Computed values

r²SCAN + defect scattering theory gives a Cl-on-Pt substitution in PtAl2 (#225) (remark: not checked against measurements) a dilute-limit defect resistivity per at.% of 14.1 μΩ cm per at.%. r²SCAN gives a Hf-on-La substitution in A-type La2O3 (lowest-energy configuration for each charge state) (remark: not checked against measurements) a charge-state transition level (+/-) referenced to the VBM of 4.08 eV, a dε(+1/-1)/dP, referenced to the VBM of -4 meV/GPa and a pressure coefficient of the depth of the (+1/-1) charge transition level below the conduction band edge of 6 meV/GPa. PBEsol ΔSCF on r²SCAN+rVV10 geometries gives an O atom (bonded to C, and to Ir of the surface) of intact adsorbed hexafluoroacetylacetone (enol) on Ir(111)-(2×2) with 0.25 ML of O in fcc sites (surface coverage 0.98 nm⁻²) (remark: not checked against measurements; a bond of the surface opens) a core-level O 1s binding-energy shift (relative to O bonded to C in gaseous Hhfac, after adding the adsorbate-free surface's work function) of -1.80 eV. RPBE//rev-vdW-DF2 predicts that the reaction C2H4* → CH2CH* + H* on Si-terminated PtSi(011) (axes b < a < c) has an energy barrier for the surface reaction from the adsorbed initial state of 1.81 eV and an apparent activation energy relative to the gas-phase reactant of 0.49 eV. GGA-PBEsol predicts that the band of the bend of SiH bonded to three O (mixed with the motion of the slab's own bonds; 16 modes per cell) on α-cristobalite SiO2(101) with 4.9 Si-H per nm² (1.6 nm² surface cell) (remark: not checked against measurements; rough, from few k-points) has an in-plane IR intensity per cell (x + y) of 4100 km/mol. harmonic transition-state theory on RPBE//rev-vdW-DF2 predicts that Al(C2H5)Br(a) → AlBr(a) + C2H5(a) at the Al-terminated Al3Ta(110) surface (remark: the surface itself rearranges; the saddle has no imaginary mode on a rigid slab) has a log10(k_rev/s⁻¹) at 300 °C, per site at unit coverages of 10.5. rev-vdW-DF2 on r²SCAN+rVV10 geometries gives single Ca adatom on a defect-free, free-standing h-BN monolayer (remark: not checked against measurements) a trans-sheet penetration energy barrier measured from the as-landed position of 7.70 eV. one-shot HSE06 on r²SCAN+rVV10 orbitals and geometries predicts that a free-standing rutile (P42/mnm) SnO2(100) slab with 6 cation layers ((2×1) surface cell of 30 Å², 2 HCl adsorbed per side) (remark: not checked against measurements; sensitive to the arrangement of H) has a shift in bulk-based ionization potential from the bare-slab value (averaged over both surfaces) of -0.02 eV. DD-PBE0 gives V_O in a-InGaZnO4 (cooling rate 3 K/ps) (168-atom model no. 4, EF = E_CBM, chemical potential from ½O2) (remark: a learned potential made the glass; not checked against measurements) a defect formation energy at the lowest-energy site, q = +2 of 2.61 eV and a defect formation energy at the lowest-energy site, q = 0 of 2.82 eV. LAK on r²SCAN geometries predicts that a Ga atom (bonded to 4 O; to 5 O without the defect; 3.98 Å from the defect) at an O vacancy (charge 0; the missing O was bonded to 2 In and 1 Zn; nearest metals In at 2.0 Å, Zn at 2.1 Å, In at 2.6 Å, In at 2.7 Å and Ga at 3.4 Å) in amorphous phase of In-Ga-Zn-O with 3:1:1 cation stoichiometry (remark: such values missed their lab check; a learned potential made the glass; it may ionize in a larger cell; the sign means little, as η is near 1) has a ⁷¹Ga NMR quadrupolar coupling parameter C_Q of 13.6 MHz. PBE0-D3(BJ)//ωB97X-D3(BJ) predicts that the gas-phase reaction between GeCl4 and SiH2 yielding the insertion product GeCl3SiH2Cl has a ΔrH(298 K) of -292.3 kJ mol⁻¹. LAK on r²SCAN geometries predicts that an O atom (bonded to 3 In and 1 Ga; 3.28 Å from the defect) at an O vacancy (charge 0; the missing O was bonded to 3 In; nearest metals In at 1.8 Å, In at 1.8 Å, In at 3.0 Å, In at 3.2 Å and In at 3.5 Å) in amorphous phase of In-Ga-Zn-O with 10:1:1 cation stoichiometry (remark: such values missed their lab check; a learned potential made the glass) has a ¹⁷O quadrupolar coupling constant C_Q of -0.67 MHz. r²SCAN+rVV10 gives a polar o-phase (Pca21) HfO2 (001) film with 8 layers of metal ions and vacuum on both sides (polar c axis, 1 O²⁻ moved from the negative face to the positive face per 1×2 surface supercell of 52 Å²) (remark: not checked against measurements) a surface energy γ (mean of both faces) of 2.35 J m⁻², an E − E(bulk monoclinic P21/c) of 526.2 meV per cation, an energy of the parent bulk crystal relative to the bulk monoclinic (P21/c) phase of 44.8 meV per cation and a vacuum level offset ΔE_vac (positive polar face minus negative polar face) of -0.02 eV. PBEsol on r²SCAN+rVV10 geometries predicts that a free-standing (100) film of 6 cation layers cut from monoclinic (P21/c) Hf0.5Zr0.5O2 (Hf and Zr in alternate planes, at +1.5% biaxial strain, bare) (remark: not checked against measurements) has a surface energy γ (mean of both faces, relative to the equally strained crystal) of 1.64 J m⁻², a total energy referenced to the zero-strain bulk monoclinic phase (space group P21/c) of 502.6 meV per cation, an energy of the equally strained parent crystal relative to the unstrained bulk monoclinic (P21/c) phase of 19.5 meV per cation and a magnitude of the vacuum-level step across the film of 0.00 eV. r²SCAN+rVV10//rev-vdW-DF2 gives the reaction Co(EtCp)* → Co(cyclo[C(CHCH3)CHCHCHCH])* + H* on Al/Co-terminated CoAl(110) (remark: the same calculation in rev-vdW-DF2 missed its lab check; the energy of spin polarization is rev-vdW-DF2's; the program warned about an electronic state; the slab's lower magnetic state isn't used) an energy barrier for the surface reaction from the adsorbed initial state of 0.74 eV. PBE0-D3(BJ)//ωB97X-D3(BJ) predicts that gaseous Al(Me-amd) (name: (N,N'-dimethylacetamidinato)aluminium) (remark: not checked against measurements; the ion is at best metastable) has an E(neutral) − E(anion) at the anion's equilibrium geometry of 0.48 eV. RPBE//rev-vdW-DF2 predicts that the dissociation of Al(N(CH3)2)3F* into Al(N(CH3)2)3* and F* on Al-terminated γ-TiAl(110) has an energy barrier for the surface reaction from the adsorbed initial state of 0.54 eV. LC-ωPBE-D3(BJ)/SMD//B3LYP-D4 with no outer waters gives the aqueous conversion of [Cu(SO4)(H2O)3]⁻ (roughly tetrahedral, singlet, ligand bound by 1 sulfuryl O) to [Cu(SO4)(H2O)2]⁻ (T-shaped, singlet, ligand bound by 1 sulfuryl O) (balanced by liquid water; ligand, in any protonation state: sulfate) (remark: not checked against measurements) a standard Gibbs free energy change at 25 °C of -7.7 kJ mol⁻¹. HSE06 ΔSCF on r²SCAN geometries gives a Zn atom (neighbours O at 1.92, 1.96 and 2.00 Å; H at 1.69 Å; nearest metal Zn at 3.01 Å; 1.69 Å from the defect) at interstitial H (charge -1; as H on metal; nearest metals Zn at 1.7 Å, Zn at 1.8 Å, In at 2.2 Å, Zn at 3.3 Å and Zn at 3.3 Å) in a-InZnO (In:Zn = 1:1) (remark: not checked against measurements; a learned potential made the glass; usually not the lowest form at this charge; includes a lasting rearrangement of the glass; without the cell's charged background, about 0.2 eV higher per unit of positive charge) a ΔBE(Zn 2p) relative to the Zn mean in the defect-free film of 0.11 eV. r²SCAN+rVV10//rev-vdW-DF2 gives the phase change Ga2Cl4H2 (solid) → Ga2Cl4H2 (gas) (molecular crystal, SG C2/c, 2 f.u./primitive cell) (remark: the same calculation in rev-vdW-DF2 missed its lab check on differences between like compounds) an electronic energy change on sublimation (no vibrational terms) of 87.4 kJ mol⁻¹ and a ΔH_sub(298 K) of 82.3 kJ mol⁻¹. PBEsol ΔSCF on r²SCAN+rVV10 geometries predicts that an O atom (in F4HMoO; bonded to H and Mo; accepting 2 H bonds from O) of the adsorbed product of the step O-MoF5* + H2O → O-MoF4(OH)* + HF (earlier: MoF6 binds at O-H and loses F as HF) on hydroxylated α-Al2O3(0001), with 15.3 bridging OH per nm² (coverage 0.73 per nm²) (remark: not checked against measurements; the product may have lower forms; less sure, as electrons probably drifted into a level that the hole pulls down) has an EB(O 1s) − EB(O 1s of O bonded to 2 H in gas-phase H2O) of -3.03 eV. B2GP-PLYP-D3(BJ)//ωB97X-D3(BJ) predicts that the gas-phase dissociative ionization e⁻ + PCl2(SH) → PCl2⁺ + SH + 2 e⁻ (remark: not checked against measurements) has a minimum energy thermochemically required for the reaction at 0 K of 11.16 eV. PBEsol + transition-state theory with r²SCAN vibrations gives a single Lu vacancy at the Lu-terminated LuSi(010) surface (CrB type) (bulk-truncated surface, most stable termination) (remark: the same calculation in r2SCAN missed its lab check on pure metals' adatoms; uses lower magnetic states in which it wasn't relaxed; this ideal face wouldn't be stable in equilibrium) a log10 of the defect diffusivity along [001] in cm²/s at 300 °C of -27.2, a base-10 logarithm of the surface mass-transport coefficient δD in cm³ s⁻¹ in the [001] direction at 100 °C, stoichiometric material of -56.3, a base-10 logarithm of the surface mass-transport coefficient δD in cm³ s⁻¹ in the [001] direction at 300 °C, stoichiometric material of -39.9 and a base-10 logarithm of the surface mass-transport coefficient δD in cm³ s⁻¹ in the [001] direction at 400 °C, stoichiometric material of -35.3. optB88-vdW//rev-vdW-DF2 predicts that Ru(CH3CH(CH2)CH3)Cl3(ad) → Ru(CH3C(CH2)CH3)Cl3(ad) + H(ad) (RuAl(100) slab, Al termination) (remark: the same calculation in rev-vdW-DF2 missed its lab check; the barrier may be too low, as DFT didn't follow the whole path) has an energy barrier for the surface reaction from the adsorbed initial state of 0.44 eV.